Q: What does DFT-HSE06 give for the (110) facet of yttrium hafnium nitride (Y4HfN5) [I4/m] (d_slab = 21.3 Å)?
A: The electronic DOS in a window of about ±0.2 eV centered on the Fermi energy is 0.187 states/eV per atom.